Simulation summary

Formula; Symmetry; System; Method; Result
Zr3Mo3N4; R32; -; DFT (PBEsol); density of states within about 0.4 eV of the Fermi level 0.499 states/eV per atom
SnPtS2Te2; P3m1; As substituting for S (site 1 of 2), 1 in 8; vdW-DF3-opt1; density of states within about 0.4 eV of the Fermi level 0.271 states/eV per atom
InGa5N5Sb; P3m1; neutral N-site vacancy (site 1 of 5), 36-atom cell; DFT-LDA; density of states within about 0.4 eV of the Fermi level 0.099 states/eV per atom
NbMo3Al2C2; P3m1; neutral Al antisite on the Mo site (site 3 of 3), 32-atom cell; DFT (PBEsol); density of states within about 0.4 eV of the Fermi level 0.525 states/eV per atom
Ta3FeS6; P6322; Mn substituting for Fe, 1 in 4; DFT (r2SCAN); "density of states within about 0.4 eV of the Fermi level 0.420 states/eV per atom; spin polarisation near the Fermi level -21.47 %; net spin moment of the cell 16.48 μB; largest spin moment on one atom 4.297 μB"
YMnNi4; F-43m; -; DFT (r2SCAN); "density of states within about 0.4 eV of the Fermi level 0.722 states/eV per atom; spin polarisation near the Fermi level -50.63 %; largest spin moment on one atom 4.216 μB"
Hf2Ru6B; Fm-3m; Cl substituting for B, 1 in 4; DFT (PBEsol); density of states within about 0.4 eV of the Fermi level 0.978 states/eV per atom
Ti7AgC8; Fmmm; close pair; HSEsol; density of states within about 0.4 eV of the Fermi level 0.205 states/eV per atom
IrSn4; C2/m; neutral H in an interstitial position, 30-atom cell; DFT (PBEsol); density of states within about 0.4 eV of the Fermi level 0.372 states/eV per atom
Ir3PtGa4; P4/mmm; -; r2SCAN+D3(BJ)-ATM+SOC; density of states within about 0.4 eV of the Fermi level 0.241 states/eV per atom
BaAg6In6; C2/m; -; SOGGA; density of states within about 0.4 eV of the Fermi level 0.326 states/eV per atom
Ag4Cu; I4/mmm; neutral Ag-site vacancy (next to 8 Ag and 4 Cu), 25-atom cell; DFT (PBEsol); density of states within about 0.4 eV of the Fermi level 0.270 states/eV per atom
TiTa3Nb2C3; P3m1; neutral C vacancy (site 3 of 3), 36-atom cell; HISS; density of states within about 0.4 eV of the Fermi level 0.294 states/eV per atom
Sc2Cu2In; P4/mbm; Ni substituting for Cu, 1 in 12; DFT (r2SCAN); density of states within about 0.4 eV of the Fermi level 0.629 states/eV per atom
Mg5In6Al; Immm; neutral Mg-on-In antisite (next to 1 Al, 4 In and 7 Mg), 36-atom cell; DFT (r2SCAN); density of states within about 0.4 eV of the Fermi level 0.375 states/eV per atom
CuInSn2; P4/mmm; -; DFT-LDA; density of states within about 0.4 eV of the Fermi level 0.424 states/eV per atom
Mo3B2; P4/mbm; Ge substituting for Mo (6-fold site), 16.7% Ge; DFT (r2SCAN); density of states within about 0.4 eV of the Fermi level 0.460 states/eV per atom
La6YS8; I4/mmm; -; TM; density of states within about 0.4 eV of the Fermi level 0.453 states/eV per atom
V5InB2; Immm; -; r2SCAN+D3(BJ); density of states within about 0.4 eV of the Fermi level 0.547 states/eV per atom
Pt2CuGa; P4/mmm; -; r2SCAN+SOC; density of states within about 0.4 eV of the Fermi level 0.234 states/eV per atom
Ni6SiSb; P4/mmm; Cu substituting for Si, 1 in 4; rMS-RPBEl; density of states within about 0.4 eV of the Fermi level 0.750 states/eV per atom
Zr3Ti3NbN7; Cm; -; DFT (PBEsol); density of states within about 0.4 eV of the Fermi level 0.386 states/eV per atom
V4MoRh5; P4/mmm; -; DFT (PBEsol); density of states within about 0.4 eV of the Fermi level 1.001 states/eV per atom
Nb3W5; Im-3m; -; r2SCAN+rVV10; density of states within about 0.4 eV of the Fermi level 0.502 states/eV per atom